Computed values

1. Cs₂CaCd₂O₄ (space group C2/m), Se substitutional on O (Se(O)) (6-fold site), site fraction 1/12: GGA-PBEsol energy of substitution 1.68 eV